Simulation summary

Within r2SCAN, Pd2RuPtSi8 [Pmm2, #25] is found to have a volume of 16 A^3/atom.
Within r2SCAN, Pt7PdGeSi7 [Pm, #6] (uniaxially strained by +1.5% along [001]) is found to have an electronic DOS in a window of about ±0.4 eV centered on the Fermi energy of 0.265 states/eV per atom, a strain energy Es of 1.863 meV per atom and a uniaxial stress σ (positive in tension) of 2.696 GPa.
Within PBE, MgMnOSe [Pm, #6] (+2% biaxial (010) strain at constant perpendicular cell length) is found to have a maximum spin magnetic moment on a single atom of 3.936 Bohr magnetons, a strain energy Es of 6.194 meV per atom and a ⟨σ∥⟩ (tension positive) of 3.052 GPa.
Zr4O7Te [Pmm2, #25] (uniaxially strained by -1.2% along [010]) was studied in PBEsol, where its longest O–X distance (X = first-shell neighbor) equals 2.251 angstrom and its average strain perpendicular to the loading direction equals 0.265 %.
Within MACE-MPA-0 (machine-learned potential), GaCrO3 [R3c, #161] is found to have a GH of 86.14 GPa, a VRH-averaged elastic modulus E of 226.7 GPa, an elastic modulus C11 of 352.4 GPa, an elastic modulus C12 of 170.7 GPa, an elastic modulus C13 of 133.8 GPa and an elastic modulus C33 of 283.5 GPa.
SrAg4Sb2 [R-3m, #166] was studied in PW91, where its electronic DOS in a window of about ±0.2 eV centered on the Fermi energy equals 0.143 states/eV per atom.
TiS2 [I-42d] (at 1 GPa) was studied in GFN1-xTB (tight binding) (remark: doubtful: it relaxed to a cell whose proportions differ from the given one's by over 8%), where its harmonic mean of the directional hole effective masses equals 2.611 m_e.
Within PET-OMat-S (machine-learned potential), MnP-type CrP [Pnma, #62] (under biaxial strain of -3% in the (100) plane) is found to have a strain energy Es of 22.97 meV per atom and a ⟨σ∥⟩ (tension positive) of -10.53 GPa.
Within LDA, Ge2Ga2Te5 [P-3m1, #164] is found to have a volume of 25 A^3/atom.
Within PBE, Hg2InAs [P63/mmc, #194] (under 2 GPa pressure) (remark: doubtful) is found to have an electronic DOS in a window of about ±0.2 eV centered on the Fermi energy of 0.245 states/eV per atom.
ordered Ga0.5Al0.5 [R-3m, #166] (under biaxial strain of -1.5% in the (10-10) plane) was studied in PBE, where its electronic DOS in a window of about ±0.2 eV centered on the Fermi energy equals 0.411 states/eV per atom and its ⟨σ∥⟩ (tension positive) equals -1.035 GPa.
SnCd3Br8 [P-6m2, #187] was studied in LDA, where its harmonic mean of the directional hole effective masses equals 1.357 m_e.
BaSnS2 [P21/c] (+3% biaxial strain in the (010) plane) was studied in LDA, where its harmonic mean of the directional hole effective masses equals 0.525 m_e and its ⟨σ∥⟩ (tension positive) equals 2.397 GPa.
Within MACE-MPA-0+D3(BJ) (machine-learned potential), ordered Sn0.5Si0.5O2 [Cc, #9] (uniaxially strained by +2.4% along [010]) is found to have a strain energy Es of 1.031 meV per atom and a uniaxial stress σ (positive in tension) of 0.807 GPa.
PdNiAg2 [Pmmm, #47] (FM) was studied in PBE, where its volume equals 15 A^3/atom.
Zr2FeSe2S2 [Cm] was studied in PBE, where its net magnetic moment μ equals 0.3 Bohr magnetons per atom.
LiZnPS4 [I-4, #82] was studied in PBEsol, where its formation energy equals -0.7 eV/atom.
ordered Sc0.5In0.25Ga0.25N [P2/m, #10] was studied in rev-vdW-DF2, where its calculated E_gap equals 1.6 eV.
WNb2C3 [P-3m1, #164] (under 2.5 GPa pressure) was studied in LDA (VWN), where its electronic DOS in a window of about ±0.2 eV centered on the Fermi energy equals 0.409 states/eV per atom.
cubic BaTiO3 [Pm-3m] (started as Pmmm) was studied in PBEsol, where its energy relative to the P4mm phase equals 3.56 meV per atom.
Within PBE, Ga2Ge2O7 [Fd-3m, #227] is found to have a formation energy of -1.5 eV/atom.
CaMnO2 [C2/m, #12] (under biaxial strain of -0.8% in the (001) plane) was studied in rigid-ion Morse (force field), where its volume equals 12 A^3/atom.
Within PET-OMAD-S (machine-learned potential), Sc3B2N5 [I4/mmm, #139] (remark: without LO-TO splitting) is found to have an ω_max(Γ) of 910 cm^-1.
ordered Sn0.5Ge0.5P [I-42d, #122] was studied in AM05, where its calculated E_gap equals 0.0 eV.